Computed values

Within r²SCAN+rVV10 with HSE06 band edges, P21/c Ba3As14 (011)/P-3m1 La2O2Se (0001) is found to have a valence band offset ΔEv (positive if lower in La2O2Se) of 0.0668 eV and a conduction band offset ΔEc (positive if lower in La2O2Se) of -1.44 eV.
P63/mmc AgCoO2 (0001)/Pnma TlF3 (010) was studied in r²SCAN+rVV10 with HSE06 band edges, where its valence band offset ΔEv (positive if lower in TlF3) equals 2.56 eV and its conduction band offset ΔEc (positive if lower in TlF3) equals 2.12 eV.
Within r²SCAN+rVV10 with HSE06 band edges, Fm-3m Ar (100)/Fm-3m MgS (100), fit 2 is found to have a valence band offset ΔEv (positive if lower in MgS) of -5.35 eV and a conduction band offset ΔEc (positive if lower in MgS) of 1.23 eV.
P4/nmm SmSF (001)/I-42d CuGaSe2 (110) was studied in r²SCAN+rVV10 with HSE06 band edges (remark: 4f levels left out), where its valence band offset ΔEv (positive if lower in CuGaSe2) equals -1.64 eV and its conduction band offset ΔEc (positive if lower in CuGaSe2) equals -0.965 eV.